Calculated properties

Compound; Space group; Functional; Density ρ [g/cm3]; Formation energy ΔE_cp relative to the most competing phases [meV/atom]; Cohesive energy E_c [eV/atom]
Cd2Al2S5; P-3m1; r2SCAN meta-GGA; 3.75; 92; 3.67